Simulation summary

* orthorhombic Au3Ag4 in Immm, (010) facet, 8.2 Å slab: r2SCAN specific surface energy 1.05 J m-2
* hexagonal Mn5Si in P-62m, (10-10) facet, 3.7 Å slab: PBEsol (remark: doubtful) net spin moment 0.07 μB/atom
* Lu2MoO6 in I-42m: r2SCAN theoretical direct gap Eg,dir 3.920 eV
* KAgSe in P4/nmm: PET-MAD-S 1.6 (machine-learned potential) incompressibility 29 GPa
* monoclinic Cu2CoSiO5 in C2/m: LDA+U (remark: doubtful) maximum local spin moment 2.623 Bohr magnetons
* V3Cr2Ru in P4/mmm, (110) surface, 4.1 Å film: r2SCAN specific surface energy 3.19 J m-2
* rhombohedral Ag3Cu4 in R3, substitutional Au on the Cu site (AuCu) (site 1 of 2), 1 out of 16: r2SCAN energy of substitution -0.35 eV
* orthorhombic BaAg2GeSe4 in I222, substitutional Ga on the Ge site (GaGe), 1 out of 4: MACE-MPA-0 (machine-learned potential) energy of substitution -0.67 eV
* tetragonal ErIr2Si2 in I4/mmm, neutral Er vacancy (VEr), 25-atom supercell: r2SCAN spin polarisation in the vicinity of the Fermi level -54.66 %, total magnetic moment per cell 11.47 Bohr magnetons, maximum local spin moment 2.767 Bohr magnetons
* trigonal Sn2GeSi in P-3m1, (10-10) facet, d_slab = 3.7 Å, hydrogen termination: MACE-MPA-0 (machine-learned potential) surface energy referenced to the bulk and molecular H2 0.150 J m-2
* monoclinic Hf3SnSe8 in P2/m: r2SCAN+D3(BJ) a-axis length 6.247 Å, b-axis length 7.569 Å, unit-cell edge length c 6.537 Å
* orthorhombic BaLaNO in Pca21, (100) facet, 11.1 Å slab: r2SCAN specific surface energy 0.65 J m-2
* triclinic Bi3Sb3S2Te7 in P1, isolated sheet, 1-layer: rVV10 average electron effective mass 0.12 m_e
* cubic La7Zr in Fm-3m, substitutional Ca on the La site (CaLa) (next to 12 La), 1 out of 28: r2SCAN (remark: doubtful) energy of substitution 0.40 eV
* orthorhombic Zr5Ti3N4 in Pmm2, neutral antisite Ti on the Zr sublattice (TiZr) (site 3 of 4), 36 atoms per supercell, pure elements as reference: PET-OMat-S (machine-learned potential) E_f -0.11 eV
* Y2AuZn7 in P-4m2, neutral Y vacancy, 30-atom cell, from the pure elements: PBEsol E_f 3.59 eV
* monoclinic Cs2Pb2STe2 in C2/m: PBEsol (remark: without LO-TO splitting) highest optical phonon frequency at Γ 238 1/cm
* orthorhombic Mg2InBi in Pmmn, substitutional Cd on the In site (CdIn), 1 out of 8: r2SCAN (remark: doubtful: the k-mesh, or the interpolation on it, may be too coarse) relative change in mean atomic volume -0.285 %
* monoclinic Sn4GeSi7 in Cm, neutral Si vacancy (VSi) (site 2 of 7), 36 atoms per supercell, pure elements as reference: r2SCAN+SOC (remark: doubtful: it includes the strain energy of another functional's geometry) E_f 1.33 eV
* tetragonal Ir2CuZn5 in I4/mmm, neutral antisite Cu on the Zn sublattice (CuZn) (next to 4 Ir and 8 Zn), 32-atom supercell: r2SCAN mean radial shift ⟨Δr⟩ of the defect's first neighbours (negative if inward) -0.018 Å, max. displacement of host atoms 0.044 Å
* monoclinic Cr15Sb in Cm, intermediate pair configuration: r2SCAN shortest Sb···Sb pair distance d_min 4.072 Å
* monoclinic Sn4Ge4SeSTe6 in Pm: PBEsol (remark: doubtful: the gap is so narrow that the bands may be inverted) hole effective mass mh* harmonically averaged over directions 0.100 m_e
* wurtzite AlAs, (11-20) facet, 10.0 Å slab: r2SCAN ionization potential (IP) 5.73 eV [measured: AlAs (F-43m): ionisation energy = 6 eV]
* MgIn4Ga4 in I4/mmm, (001) surface, 9.4 Å film: HSE06 work function Φ 3.94 eV